First-principles data

Calculations on a C atom (in CH3; bonded to 3 H, and to Al of the surface; one of 2 alike) of reacted AlMe3 (split into CH3Al (on O) and 2 × CH3 (on Al)) on bare α-Al<sub>2</sub>O<sub>3</sub> (0001) substrate (0.73 nm⁻² coverage) with r²SCAN ΔSCF on r²SCAN+rVV10 geometries (remark: its lab check passed, but had no case like this; other products may be lower) yield an E<sub>B</sub>(C 1s) (adsorbate-free surface E<sub>vac</sub> = 0, calibrated to one experimental line) of 287.63 eV.
With transition-state theory on r²SCAN+rVV10, we obtain for the etch step (*O)SiF3 + HF(g) → *OH + SiF4(g) (HF breaking the last Si-O back bond, with a neighbouring group of the surface as the proton's relay; once the site has reacted with 2 HF) on amorphous SiO<sub>2</sub> with a surface OH concentration of 4.1 × 10¹⁴ cm⁻² (one Si at the site coordinated before the step to F at 1.56, 1.57 and 1.57 Å and O at 1.60 Å, 1.45 nm² simulation cell) (remark: this method missed its lab check on barriers; a lower path may exist; one patch of a glass that a learned potential made; one site of one small amorphous model; the surface is metastable, as it has a lower form) a log10 of the reaction rate per free site (s⁻¹) from the gas at 1 Torr and 250 °C of 0.5, a log10 of the reaction rate per free site (s⁻¹) from the gas at 1 Torr and 600 °C of 0.9, a common logarithm of the elementary-step rate constant in s⁻¹ at 25 °C, referenced to the adsorbed state of -0.4, a common logarithm of the elementary-step rate constant in s⁻¹ at 250 °C, referenced to the adsorbed state of 4.6 and a common logarithm of the elementary-step rate constant in s⁻¹ at 600 °C, referenced to the adsorbed state of 7.2.
Calculations on a Ga atom (bonded to 4 O; 3.10 Å from the defect) at interstitial H (charge +1; as a hydroxyl; nearest metals Ga at 2.3 Å, Ga at 2.6 Å, In at 2.7 Å, Ga at 2.9 Å and Ga at 3.1 Å) in low-density amorphous InGaZnO<sub>4</sub> (4.75 g/cm³) with r2SCAN (remark: such values missed their lab check; a learned potential made the glass; includes a lasting rearrangement of the glass) yield a ⁷¹Ga quadrupole coupling C_Q (eQV_zz/h) of 19.7 MHz and an electric-field-gradient (EFG) asymmetry η of 0.66.
Calculations on the reaction SiH3CH3(g) → SiH2CH3* + H* (dissociative adsorption) at the two atoms of one dimer (bare Si and bare Si) on clean strained Si(001)-(2×1), ε<sub>∥</sub> = −3.0% (2.22 nm² surface cell) with r²SCAN+rVV10 (remark: this method missed its lab check on barriers) yield an energy barrier measured from the adsorbed state of 0.32 eV, a transition state energy with respect to the isolated reactants of -0.26 eV and a reverse activation energy of 2.04 eV.
Calculations on a Ge dopant on a Se site (Ge<sub>Se</sub>) in monoclinic arsenic(III) selenide (4e Wyckoff site, 2 As neighbours, mean distance 2.43 Å) with G0W0@r²SCAN + r²SCAN+rVV10 relaxation energies (remark: not converged with the cell's size; not checked against measurements) yield a (0/+2) defect level above the top of the valence band of 0.57 eV and a (-1/0) defect level above the top of the valence band of 1.40 eV.
Calculations on the elementary step SiI<sub>3</sub>OH* + * → SiI<sub>2</sub>OH* + I* on tetragonal MoSi<sub>2</sub>(112) with Si termination with r²SCAN+rVV10//rev-vdW-DF2 (remark: not checked against measurements) yield a ΔE<sub>r</sub> (each adsorbed species calculated separately) of -1.64 eV.
Calculations on the cadmium–osmium neutral-atom pair in isolation (lowest-energy state found, with respect to the isolated atoms) with scalar-relativistic LDA (remark: not checked against measurements; lacks spin-orbit coupling, which matters here) yield an interatomic potential energy U(r) at r = 1.8 Å of 7.571 eV, an interatomic potential energy U(r) at r = 2 Å of 2.103 eV, an interatomic potential energy U(r) at r = 2.2 Å of -0.025 eV, an interatomic potential energy U(r) at r = 2.4 Å of -0.774 eV and an interatomic potential energy U(r) at r = 2.6 Å of -0.957 eV.
With LDA, we obtain for Te-doped rutile TiO<sub>2</sub> (4 Te replacing Ti in 8 formula units) (one quasi-random supercell, fully relaxed lattice, P1 symmetry, parent rutile axes a ≤ b) (remark: not checked against measurements; functionals give different forms of the rutile cell; undoped rutile TiO2 comes out much too soft; includes local shifts around the defects) an average polar displacement of Ti along a of 0.128 Å, an average b-axis polar displacement of titanium atoms of 0.123 Å and an average c-axis polar displacement of titanium atoms of 0.128 Å.
Calculations on the gas-phase dissociative electron attachment e⁻ + NMe2Pr → CH3NCH2CH2CH3 + CH3⁻ (parent molecule: N,N-dimethylpropylamine) with ωB97M-V//ωB97X-D3(BJ) (remark: not checked against measurements) yield a thermochemical onset at 0 K of 3.20 eV.
With r²SCAN + Landauer transport, we obtain for the (11-21)[1-100] symmetric tilt grain boundary in hcp Hf (remark: this method missed its lab check) an ASR (area-specific resistance) of 1.67 fΩ m², an average reflection probability R of 46.3 % and a conductance per area from the Landauer formula of 0.2780 ×10¹⁵ S/m².
Calculations on a 5-atom Mn cluster on Ru(0001) (lowest form found, unreacted with the surface) with RPBE (remark: the same calculation in r2SCAN+rVV10 missed its lab check) yield a cluster binding energy per atom vs. separated adatoms on the surface (positive = bound) of 0.14 eV, a single-atom removal energy, referenced to an isolated adatom on the surface of 0.27 eV, a cluster binding energy per atom with respect to atoms in vacuum (> 0 if bound) of 3.20 eV and an E<sub>frag</sub> (3 + 2 atoms, fragments adsorbed) of 0.34 eV.
Calculations on TiO<sub>2</sub>(101) (anatase, initially bare) after HCl adsorption to a surface coverage of 7.8 per square nanometer (1.16 nm² surface cell) with r²SCAN+rVV10 (remark: from a provisional projection) yield a mean ICOHP for H-O pairs where the added H binds to 1 O of -9.17 eV and a ⟨ICOBI⟩(H–O), added H, CN_O = 1 of 0.74.